{"compound": "GaPdNb", "space_group": "No. 107", "method": "r2SCAN", "mean density of states in a window of roughly ±0.2 eV centred on E_F [states/eV per atom]": 0.376, "average Fermi velocity [10⁵ m/s]": 5.203}
{"compound": "Mn2Ga5", "system": "(100) film, about 9 Å thick, with Sn for the outermost Ga", "method": "HSE06", "mean density of states in a window of roughly ±0.2 eV centred on E_F [states/eV per atom]": 0.344, "near-E_F spin polarization [%]": -26.67, "largest single-site spin moment (m_max) [μB]": 3.874}
{"compound": "Zr8N2O", "space_group": "C2/m", "system": "(010) surface, 3.8 Å film", "method": "PBEsol", "mean density of states in a window of roughly ±0.2 eV centred on E_F [states/eV per atom]": 1.027}
{"compound": "ScAuZnAl", "system": "(110) film, about 9 Å thick", "method": "rMS-RPBEl", "mean density of states in a window of roughly ±0.2 eV centred on E_F [states/eV per atom]": 0.437}